Computed values

At the r2SCAN+rVV10//rev-vdW-DF2 level, H2 adsorbed on Rh(111) precovered with 4.0 CHC per nm² (1.01 nm² cell) (remark: the same calculation in rev-vdW-DF2 missed its lab check on clean surfaces; the surface itself rearranges; an adsorbed state may be short-lived; the slab's lower magnetic state isn't used) shows an adsorption energy (negative values indicate binding) of -0.45 eV. At the optB88-vdW//rev-vdW-DF2 level, CH₃N(CH₃)CH₂C(CH₃)O on the Al-terminated (100) surface of NiAl (remark: the same calculation in rev-vdW-DF2 missed its lab check) shows an adsorption energy (negative values indicate binding) of -3.51 eV and a formation energy ΔEf with respect to gaseous CH₄, H₂O, NH₃ and H₂ of 1.83 eV. At the ωB97M-V//r2SCAN+rVV10 level, O2 adsorbed on Ge(111), with one H on each top Ge atom (coverage 0.80 per nm², intact) (remark: not checked against measurements; at best metastable, as a reacted form is lower in r2SCAN+rVV10) shows an E_ads (negative for stable adsorption) of -0.08 eV. At the r2SCAN+rVV10//rev-vdW-DF2 level, atomic Cl on Ni₂Si(100) (δ phase, axes b < a < c, Ni-terminated) precovered with 2.9 CH₂CHCH₂ per square nanometre (surface cell area 1.05 nm²) (remark: the same calculation in rev-vdW-DF2 missed its lab check on clean surfaces) shows an adsorption energy (negative values indicate binding) of -3.42 eV and a weakening of adsorption relative to the clean surface (positive if weaker) of 0.27 eV.